{"compound": "SnTiCd2O6", "space_group": "R3, No. 146", "method": "r2SCAN meta-GGA", "CBM effective mass [m_e]": 0.36}